Computed values

Crystal & Case & Theory & Remark & Closest nonbonded contact between adsorbate Si and surface C [Å] & Largest Si-H bond length change upon adsorption [Å] \\
\hline
SiH$_{4}$ on clean diamond(100) with an (2×1) reconstruction of unbuckled dimers & coverage 0.99 × 10¹⁴ cm⁻², molecular state & r²SCAN+rVV10 & a lower magnetic state wasn't used; at best metastable, as a reacted form is lower in r2SCAN+rVV10 & 3.46 & 0.003 \\